Calculated properties

Within HSE06, As on Si's site in beta-Si3N4 (P63/m) (net spin 1 μB at charge 0 and 0 μB at charge -1, in a metastable form at charge -1) (remark: one charge is never the lowest (negative U); one vibration describes it poorly; such barriers missed their lab check, and real ones can be far lower) is found to have a classical capture barrier from the configuration-coordinate curves (electron capture at charge 0) of 0.78 eV, a Marcus capture barrier (electron capture at charge 0) of 0.17 eV and a Marcus capture barrier (hole capture at charge -1) of 0.78 eV.
A Si_Hf center in monoclinic hafnia (net magnetization 0 μB (q = 0), 1 μB (q = -1), metastable geometry for q = 0) was studied in HISS (remark: one vibration describes it poorly; from an extrapolated curve; such barriers missed their lab check, and real ones can be far lower), where its classical capture barrier from the configuration-coordinate curves (electron capture at charge 0) equals 0.45 eV and its Marcus capture barrier (electron capture at charge 0) equals 0.17 eV.